Computed values

* Cd2SSe (P4/mmm), started as Pmm2: PET-OMat-S (machine-learned potential) energy difference ΔE with respect to the P4/mmm phase 0.00 meV atom⁻¹
* WMo (R-3m, rhombohedral): PBE+rVV10L (remark: doubtful: it includes the strain energy of another functional's geometry) energy difference ΔE with respect to the P4/mmm phase 403.1 meV atom⁻¹